Simulation summary

Si vacancy near the SiO2/relaxed Si0.75Ge0.25(001) interface, at a depth of 3.8 Å in the Si0.75Ge0.25 from interface 1, with 1 Ge + 3 Si as nearest neighbors by TASK (remark: one site in one model; one charge is only metastable; includes a wider rearrangement of the stack; the carrier is trapped on other atoms nearby; its rebonding leaves an atom further out short of a bond; the defect moves or rebonds away from this site; not converged with the cell's size; the same calculation in HSE06 missed its lab check) -> thermodynamic charge-state transition energy (-1/-2) from the valence band top of Si0.75Ge0.25 1.05 eV